Calculated properties

At the r²SCAN+rVV10 level, the removal of one surface atom as TiCl4(g) on initially bare anatase TiO2(101), after adsorbing 7.8 HCl per nm² (1.16 nm² cell) (remark: not checked against measurements; a rebuilt layer, which a real surface needn't reach; an upper bound) shows an E$_{removal}$ (easiest site found, any ligands from the surface) of 2.55 eV.

At the rev-vdW-DF2//r²SCAN+rVV10 level, the removal of one surface atom as GeF(g) on Ge(100)-(2×1) with mixed OH/H termination (one OH and one H on every dimer, all OH on a common side of the row) in which 0.8 OH/nm² have been swapped for F (1.28 nm² surface cell) (remark: not checked against measurements; an upper bound) shows an E$_{removal}$ (easiest site found, any ligands from the surface) of 4.20 eV.

According to r²SCAN+rVV10, the removal of one surface atom as CBr4(g) on diamond(100)-(2×1), with one H on each dimer atom, after replacing 4.0 H per nm² by Br (1.01 nm² surface cell) (remark: not checked against measurements; an upper bound) has an E$_{removal}$ (easiest site found, any ligands from the surface) of 12.44 eV.

At the HSE06//r²SCAN+rVV10 level, the removal of one surface atom as SiCl4(g) on 14.9 Cl/nm² adsorbed on the initially bare 4H-SiC (11$\bar{2}$0) surface (1.07 nm² surface cell) (remark: not checked against measurements; a rebuilt layer, which a real surface needn't reach; an upper bound) shows an E$_{removal}$ (easiest site found, any ligands from the surface) of -0.37 eV.

At the HSE06//r²SCAN+rVV10 level, the removal of one surface atom as SiBr(g) on initially clean Si(111)-(2×2) adatom–rest-atom surface after adsorption of 5.2 Br atoms per nm² (1.53 nm² surface cell) (remark: not checked against measurements; a rebuilt layer, which a real surface needn't reach; an upper bound) shows an E$_{removal}$ (easiest site found, any ligands from the surface) of 3.20 eV.

At the HSE06//r²SCAN+rVV10 level, the removal of one surface atom as GeH(g) on HF-covered buckled-dimer Si$_{0.5}$Ge$_{0.5}$(100)-p(2×2) (6.5 HF per nm², starting from the bare surface) (1.23 nm² surface cell) (remark: not checked against measurements; a rebuilt layer, which a real surface needn't reach; an upper bound; one random arrangement of the alloy) shows an E$_{removal}$ (easiest site found, any ligands from the surface) of 4.58 eV.

At the rev-vdW-DF2//r²SCAN+rVV10 level, the removal of one surface atom as Ag(g) on initially clean Ag(111) after adsorption of 1.2 N atoms per nm² (0.86 nm² surface cell) (remark: not checked against measurements; an upper bound) shows an E$_{removal}$ (easiest site found, any ligands from the surface) of 3.25 eV.

According to r²SCAN+rVV10, the removal of one surface atom as Nb(g) on initially clean Nb(110) after adsorption of 4.3 F atoms per nm² (0.92 nm² surface cell) (remark: not checked against measurements; an upper bound) has an E$_{removal}$ (easiest site found, any ligands from the surface) of 7.82 eV.

At the rev-vdW-DF2//r²SCAN+rVV10 level, the removal of one surface atom as LaBr3(g) on hexagonal La$_{2}$O$_{3}$(0001), originally bare, with an adsorbed HBr density of 11.6 nm⁻² (1.20 nm² surface cell) (remark: not checked against measurements; a rebuilt layer, which a real surface needn't reach; an upper bound) shows an E$_{removal}$ (easiest site found, any ligands from the surface) of 5.50 eV.

According to r²SCAN+rVV10, the removal of one surface atom as HfBr4(g) on HBr/m-HfO$_{2}$($\bar{1}$11) at a coverage of 5.3 HBr per nm², starting from the clean surface (1.31 nm² surface cell) (remark: not checked against measurements; a rebuilt layer, which a real surface needn't reach; an upper bound) has an E$_{removal}$ (easiest site found, any ligands from the surface) of 6.71 eV.

At the RPBE//r²SCAN+rVV10 level, the removal of one surface atom as ZrO2(g) on bare ZrN(100) following oxygen adsorption, 19.1 × 10¹⁴ cm⁻² O added (0.84 nm² surface cell) (remark: not checked against measurements; a rebuilt layer, which a real surface needn't reach; an upper bound; the slab may be too thin) shows an E$_{removal}$ (easiest site found, any ligands from the surface) of 6.49 eV.

According to RPBE//r²SCAN+rVV10, the removal of one surface atom as NH3(g) on β-Si3N4(10-10) with 4.5 NH2 and 4.5 NH per nm², after adsorbing 4.5 HF per nm² (1.32 nm² cell) (remark: not checked against measurements; an upper bound) has an E$_{removal}$ (easiest site found, any ligands from the surface) of 0.13 eV.

At the r²SCAN+rVV10 level, the removal of one surface atom as Au(g) on initially clean Au(111) after adsorption of 4.6 Cl atoms per nm² (0.87 nm² surface cell) (remark: not checked against measurements; an upper bound) shows an E$_{removal}$ (easiest site found, any ligands from the surface) of 3.96 eV.

According to HSE06//r²SCAN+rVV10, the removal of one surface atom as NH3(g) on AlN(10$\bar{1}$0):NH$_{2}$,H (one NH$_{2}$ per top Al, one H per top N) + 8.6 HCl nm⁻² (0.93 nm² surface cell) (remark: not checked against measurements; a rebuilt layer, which a real surface needn't reach; an upper bound) has an E$_{removal}$ (easiest site found, any ligands from the surface) of 1.06 eV.